Simulation summary

Al3Ga5Se5S3 (P3m1, no. 156) was studied in LDA (remark: doubtful: it includes the strain energy of another functional's geometry), where its E_f equals -0.67 eV/atom.
Within r²SCAN, LiCuIn2Se4 (I-42m) is found to have a volumetric mass density of 5.057 g/cm3, a ⟨dNN⟩ of 2.484 Å, a cell length a of 5.872 Å, a unit-cell parameter c of 11.73 Å and a mean Li-site bond distance (CN = 4) of 2.525 Å.
Within r²SCAN, RbK2Cu3P2 (R-3m) (+0.75% uniaxial strain along [11-20]) is found to have an average volume per atom of 23.7 Å³ per atom.
Within vdW-DF-cx, Cu3Ru2Mo3 (R32, no. 155) (remark: doubtful: it includes the strain energy of another functional's geometry) is found to have an E_f of 0.26 eV/atom.